First-principles data

silicon vacancy (V_Si) in the vicinity of the Si(001)-Al$_{2}$O$_{3}$ interface, 1.8 Å into the Si from interface 2, the lower (001) face of Si against Al2O3, at a site bonded to 4 Si by HSE06 (remark: one site in one model; this method missed its lab check) -> isotropic Si-29 hyperfine coupling of the atom with the most spin (charge state +1) -248.7 MHz
C dangling bond (backed by three Si, a C adatom over a second-layer C) with B in place of the C near the interface of SiO2 on the polar faces of 4H-SiC, depth 0.4 Å from interface 1 into amorphous SiO$_{2}$, 4H-SiC Si face (0001) by HSE06 (remark: one site in one model; this method missed its lab check) -> isotropic Si-29 hyperfine coupling of the atom with the most spin (charge state +1) -66.5 MHz